Simulation summary

Calculations on cleavage along a (111) plane doped with As at Al sites in Al [No. 225] (3.63 As per nm² or 1 per 4 primitive cells of the plane, neutral cell, cut between atomic planes 2.30 Å apart) with RPBE on rescaled r²SCAN geometries (remark: not checked against measurements) yield a change in the rigid work of separation per As atom (from the pure crystal's) of -0.48 eV, a peak traction (in rigid separation, estimated at r2SCAN's peak opening) of 9.01 GPa and a relative change in the peak traction (from the pure crystal's, estimated at r2SCAN's peak opening) of -16.7 %.
Calculations on cleavage along a (111) plane doped with As at Cu sites in Cu [No. 225] (4.52 As per nm² or 1 per 4 primitive cells of the plane, neutral cell, cut between atomic planes 2.06 Å apart) with PBEsol on rescaled r²SCAN geometries (remark: not checked against measurements) yield a change in the rigid work of separation per As atom (from the pure crystal's) of -1.10 eV, a peak traction (in rigid separation, estimated at r2SCAN's peak opening) of 18.6 GPa and a relative change in the peak traction (from the pure crystal's, estimated at r2SCAN's peak opening) of -21.8 %.
With r²SCAN, we obtain for cleavage through a sheet of As on Si sites in the (100) plane of Si [Fd-3m] (1.69 As per nm² or 1 per 4 primitive cells of the plane, neutral cell, cut between atomic planes 1.36 Å apart) (remark: not checked against measurements) a change in the rigid work of separation per As atom (from the pure crystal's) of -2.28 eV, a peak traction (in rigid separation) of 31.4 GPa and a relative change in the peak traction (from the pure crystal's) of -6.8 %.